Formula, Case, Method, Remark, Stable charge state across the a-InGaZnO4 band gap [e]
an O vacancy with added H and F near the interface of amorphous HfO2 on amorphous InGaZnO4, 0.0 Å into the amorphous HfO2 from interface 1, r2SCAN, one site in one model; shallow levels aren't counted, 2